Computed values

Task: estimate the r²SCAN+rVV10 result for fcc Cu(110) covered by FeB-type TiB(001), lattice match 3.
Answer: W$_{sep}$ 3.62 J m-2, shortest interatomic distance across the interface 2.01 Å and contact potential difference Φ(film) − Φ(substrate) -0.880 eV

Task: estimate the r²SCAN+rVV10 result for rhombohedral Bi$_{2}$Te$_{3}$(0001) covered by Fe2P-type Pd$_{2}$Si(0001) (remark: this method failed a lab check: work of separation).
Answer: W$_{sep}$ 0.886 J m-2

Task: estimate the r²SCAN+rVV10 result for rhombohedral KNdTe$_{2}$(0001) covered by orthorhombic AgCuS(100).
Answer: W$_{sep}$ 0.524 J m-2, shortest interatomic distance across the interface 2.85 Å and dipole potential step across the interface 2.53 eV

Task: estimate the r²SCAN+rVV10 result for B1 MgO(100) covered by cubic SrS(100), lattice match 2.
Answer: W$_{sep}$ 0.471 J m-2, shortest interatomic distance across the interface 2.68 Å and dipole potential step across the interface 0.0146 eV

Task: estimate the r²SCAN+rVV10 result for hexagonal Nb$_{3}$Se$_{4}$(10$\bar{1}$0) covered by face-centered cubic Ag(110).
Answer: W$_{sep}$ 1.17 J m-2, shortest interatomic distance across the interface 2.56 Å and contact potential difference Φ(film) − Φ(substrate) 0.634 eV

Task: estimate the r²SCAN+rVV10 result for Sb(0001) on top of NaCl(001) (rock salt type) (remark: this method failed a lab check: a work of adhesion's change between two substrates).
Answer: W$_{sep}$ 0.210 J m-2, work of adhesion (lesser of the work of separation and twice the metal surface energy) 0.215 J m-2 and equilibrium contact angle 107 degrees

Q: What does r²SCAN+rVV10 give for hexagonal MoS$_{2}$(0001) covered by orthorhombic VB(001) (remark: this method failed a lab check: work of separation)?
A: The W$_{sep}$ is 1.25 J m-2.

Task: estimate the r²SCAN+rVV10 result for face-centered cubic Pd(110) covered by cubic SrPd$_{2}$(110), lattice match 3.
Answer: W$_{sep}$ 3.51 J m-2, shortest interatomic distance across the interface 2.69 Å and contact potential difference Φ(film) − Φ(substrate) -1.03 eV

Q: What does r²SCAN+rVV10 give for fcc Cu(100) covered by pyrochlore Bi$_{2}$Ru$_{2}$O$_{7}$(100), lattice match 2?
A: The W$_{sep}$ is 1.37 J m-2, the shortest interatomic distance across the interface is 1.95 Å and the contact potential difference Φ(film) − Φ(substrate) is -0.743 eV.

Q: What does r²SCAN+rVV10 give for rhombohedral LiTaO$_{3}$(11$\bar{2}$0) covered by face-centered cubic Au(111) (remark: this method failed a lab check: work of separation)?
A: The W$_{sep}$ is 0.657 J m-2.

Q: What does r²SCAN+rVV10 give for cubic KBr(110) covered by rhombohedral SrNiF$_{6}$(10$\bar{1}$0)?
A: The W$_{sep}$ is 0.537 J m-2, the shortest interatomic distance across the interface is 2.54 Å and the dipole potential step across the interface is 1.41 eV.

Task: estimate the r²SCAN+rVV10 result for F-43m ZnS(110) on P63/mmc LiO(0001), fit 2.
Answer: W$_{sep}$ 0.622 J m-2, shortest interatomic distance across the interface 1.96 Å and dipole potential step across the interface 2.02 eV